First-principles data

platinum silicide Pt2Si (space group I4/mmm, no. 139), pure shear stress on the (011) plane in the [11-1] direction by r2SCAN → shortest Pt–Pt bond length at peak stress among bonds present in the unstrained crystal 2.8 Å, longest Pt–Pt bond length at peak stress (bonds as defined in the unstrained crystal) 2.93 Å, shortest interatomic distance d(Pt–Si) at the highest stress for pairs that were neighbours before straining 2.44 Å, longest Pt-Si distance at maximum stress among pairs that are neighbours in the undeformed lattice 2.50 Å